Simulation summary

When an O atom (bonded to 1 In, 1 Ga and 1 Zn; 2.89 Å from the defect) at an O vacancy (charge 0; the missing O was bonded to 1 In, 1 Ga and 1 Zn; nearest metals Ga at 1.6 Å, In at 2.4 Å, Zn at 2.5 Å, Zn at 2.8 Å and In at 3.0 Å) in amorphous InGaZnO4 (cooled at 270 K/ps) is calculated with LAK on r2SCAN geometries (remark: such values missed their lab check; a learned potential made the glass; it may ionize in a larger cell), the ¹⁷O quadrupolar coupling constant C_Q is 5.33 MHz.